Calculated properties

HSE06 hybrid DFT gives a (100) slab of ordered Ga<sub>0.5</sub>Al<sub>0.5</sub>As (Imm2) (3.7 Å thick) (remark: doubtful: this k-mesh is coarse for a metal) a WF of 5.81 eV.
DFT (PBEsol) predicts that the Bi<sub>Se</sub> defect in Se<sub>2</sub>TeZn<sub>3</sub> (I-4m2) (1 out of 10) (remark: doubtful) has a net μ<sub>spin</sub> per cell of 0.300 μ_B and a largest local magnetic moment (spin contribution) of 0.056 μ_B.
HSE12s predicts that the Sc<sub>Pb</sub> defect in plattnerite (lead dioxide) (1 out of 8) has a calculated largest eigenvalue gap in the neighborhood of the Fermi level of 0.488 eV and a calculated gap between the highest occupied and lowest unoccupied levels of 0.000 eV. As measured, undoped PbO2 (β, P42/mnm) has an optical gap of 1.7 eV.
r2SCAN meta-GGA gives Ac4Cu2Ag2O4SeS3 (Fmm2) a conduction-band effective mass of 0.33 m0.